{"compound": "orthorhombic Zn₃CaBa₃", "space_group": "Cmcm, no. 63", "method": "r2SCAN meta-GGA", "unscreened plasma frequency [eV]": 2.24, "root-mean-square Fermi velocity [×10⁵ m/s]": 2.70, "ρ_0λ product [×10⁻¹⁶ Ω m²]": 29.3, "lowest Drude plasma frequency [eV]": 1.84, "Drude plasma energy (maximum over directions) [eV]": 2.47, "ρ × λ (best axis) [×10⁻¹⁶ Ω m²]": 24.0}
{"compound": "ScIrGe", "space_group": "P4/nmm", "method": "r2SCAN meta-GGA", "unscreened plasma frequency [eV]": 2.55, "root-mean-square Fermi velocity [×10⁵ m/s]": 3.76, "ρ_0λ product [×10⁻¹⁶ Ω m²]": 30.2, "lowest Drude plasma frequency [eV]": 2.26, "Drude plasma energy (maximum over directions) [eV]": 3.04, "ρ × λ (best axis) [×10⁻¹⁶ Ω m²]": 23.6}
{"compound": "Ag2RhIn", "space_group": "P4/mmm", "method": "r2SCAN meta-GGA", "unscreened plasma frequency [eV]": 4.55, "root-mean-square Fermi velocity [×10⁵ m/s]": 7.86, "ρ_0λ product [×10⁻¹⁶ Ω m²]": 19.8, "lowest Drude plasma frequency [eV]": 3.43, "Drude plasma energy (maximum over directions) [eV]": 5.02, "ρ × λ (best axis) [×10⁻¹⁶ Ω m²]": 17.1}
{"compound": "monoclinic VHf₃S₈", "space_group": "C2/m, no. 12", "method": "r2SCAN+rVV10", "unscreened plasma frequency [eV]": 0.36, "root-mean-square Fermi velocity [×10⁵ m/s]": 1.49, "ρ_0λ product [×10⁻¹⁶ Ω m²]": 669, "lowest Drude plasma frequency [eV]": 0.12, "Drude plasma energy (maximum over directions) [eV]": 0.45, "ρ × λ (best axis) [×10⁻¹⁶ Ω m²]": 462}